First-principles data

Task: estimate the r²SCAN result for N on Si's site with added H near the interface of pseudomorphic Si0.75Ge0.25 on Si(001) (Si0.75Ge0.25 side of interface 1, d = 0.3 Å) (remark: one site in one model; one charge is only metastable; the passivant doesn't stay bonded at the defect; the same calculation in HSE06 missed its lab check).
Answer: thermodynamic charge transition level ε(+1/0) referenced to the Si0.75Ge0.25 valence band maximum -0.49 eV and thermodynamic charge transition level ε(0/-1) referenced to the Si0.75Ge0.25 valence band maximum 0.91 eV

Q: What does TASK give for interstitial germanium close to the interface of a HfO2/SiO2 bilayer on (001)-oriented Si0.75Ge0.25 biaxially strained to the Si lattice constant (2.3 Å into the amorphous SiO2 from interface 4, the lower (001) face of Si0.75Ge0.25 against SiO2, bonded to 3 O at charge +2, bonded to 1 H + 1 O + 1 Si at charge 0) (remark: one site in one model; one charge is only metastable; the defect moves or rebonds away from this site; the same calculation in HSE06 missed its lab check)?
A: The thermodynamic charge transition level ε(+2/0) referenced to the Si0.75Ge0.25 valence band maximum is -0.97 eV and the thermodynamic charge transition level ε(+1/0) referenced to the Si0.75Ge0.25 valence band maximum is -1.42 eV.

Task: estimate the HISS result for regular Si-Si bond + N, near the SiO2/Si0.75Ge0.25(001) interface (Si0.75Ge0.25 strained to Si) (Si0.75Ge0.25 side of interface 1, d = 1.6 Å) (remark: one site in one model; the defect moves or rebonds away from this site; its rebonding leaves an atom further out short of a bond; the same calculation in HSE06 missed its lab check).
Answer: thermodynamic charge transition level ε(+1/-1) referenced to the Si0.75Ge0.25 valence band maximum 0.97 eV